Computed values

α-cristobalite SiO2(101) with 4.9 single silanols per nm², band of the O-H stretch of OH bonded to Hf and Si (one mode per cell) at the reacting site before the step O-Hf(OMe)3* + H2S → O-Hf(OMe)2(SH)* + MeOH (earlier: Hf(OMe)4 monomer binds at O-H and loses OMe as MeOH), 1.6 nm² cell by r²SCAN+rVV10 → average length of the bonds undergoing the stretching vibration 0.969 angstrom, longitudinal interatomic force constant (Cartesian IFC) of the bond 46.0 eV/Å²
amorphous Si₃N₄ surface carrying 4.3 × 10¹⁴ NH₂/cm² and 4.3 × 10¹⁴ NH/cm², band of the N-H stretch of weakly hydrogen-bonded NH bonded to Hf and two Si (one mode per cell) at the reacting site after the step N-H* + Hf(NMe2)4 → N-Hf(NMe2)3* + HNMe2, cell area 1.2 nm² by DFT (PBEsol) (remark: one small patch, and a learned potential made the glass; the product may have lower forms) → average length of the bonds undergoing the stretching vibration 1.045 angstrom
bare ruthenium (0001) substrate, band of the antisymmetric Ti-Cl stretch of Cl bonded to Ru and Ti (one mode per cell) at the reacting site before the step TiCl3* → TiCl2* + Cl* (earlier: TiCl4 dissociates at its bond to Cl), cell area 1.0 nm² by DFT (PBEsol) → average length of the bonds undergoing the stretching vibration 2.306 angstrom
hydroxyl-terminated monoclinic HfO₂(1̄11) with 2.3 terminal and 2.3 bridged OH per nm², band of the symmetric Mo-F stretch of F bonded to Mo (one mode per cell) at the reacting site after the step O-H* + MoF6 → O-MoF5* + HF, cell area 1.3 nm² by r²SCAN+rVV10 (remark: other bonds also changed, which the equation doesn't show; the product may have lower forms) → average length of the bonds undergoing the stretching vibration 1.843 angstrom, longitudinal interatomic force constant (Cartesian IFC) of the bond 23.6 eV/Å²